Task: estimate the PET-OMAD-S (machine-learned potential) result for a neutral Pb antisite on the Te site (Pb_Te) (site 4 of 4) in Pb5SnTe6 in #10 (24-atom cell, μi = μi(pure element)).
Answer: E_form 1.70 eV

Q: What does DFT-HSE06 give for a neutral Mn-on-Ge antisite in Mn6BGe2 in P31m (27-atom cell, from the pure elements) (remark: doubtful: it includes the strain energy of another functional's geometry)?
A: The E_form is 1.76 eV.